{"compound": "SrV₆O₁₁", "space_group": "Cc, no. 9", "method": "HSE06 hybrid DFT", "calculated least direct gap [eV]": 1.49}
{"compound": "Ba₂LaUS₆", "space_group": "P2₁/c, no. 14", "method": "r2SCAN+rVV10", "net magnetic moment [μB per atom]": 0.0}
{"compound": "La₂CoRuO₈", "space_group": "P1̄, no. 2", "method": "r2SCAN+U", "mean electron effective mass [electron masses]": 1.40}
{"compound": "hexagonal Bi₂Ge₂Te₅", "experiment": "density = 7.28 g/cm³ (trigonal, 87 K, from X-ray cell)", "method": "r2SCAN+rVV10", "shear modulus [GPa]": 24.4, "Young's modulus [GPa]": 59.4, "Poisson ratio": 0.22, "density [g/cm³]": 7.14, "hydrostatic bulk modulus [GPa]": 33.9, "universal anisotropy index": 1.2}
{"compound": "La4CoBiSb", "space_group": "Cmcm", "method": "r2SCAN+rVV10", "electrons per atom (filled shells, Sb 5p)": 3.8, "band centre from the Fermi level (filled shells, Sb 5p) [eV]": -2.52}
{"compound": "Sc₂FeGa₈", "space_group": "P4/mmm, no. 123", "method": "r2SCAN meta-GGA", "electrons per atom (filled shells, Sc 3d)": 2.1, "band centre from the Fermi level (filled shells, Sc 3d) [eV]": -2.34, "electrons per atom (filled shells, Fe 3d)": 6.9, "band centre from the Fermi level (filled shells, Fe 3d) [eV]": -2.32, "electrons per atom (filled shells, Ga 4s)": 1.1, "band centre from the Fermi level (filled shells, Ga 4s) [eV]": -6.66}
{"compound": "CrCo₃", "space_group": "I4/mmm, no. 139", "method": "r2SCAN meta-GGA", "nearest neighbours (Co–Co) [Å]": 2.49, "nearest neighbours (Cr–Co) [Å]": 2.50}
{"compound": "Ta₅Nb₅W₂", "space_group": "C2/m, no. 12", "method": "r2SCAN meta-GGA", "field gradient Vzz (W) [×10²¹ V/m²]": 1.59, "field gradient's asymmetry (W)": 0.83}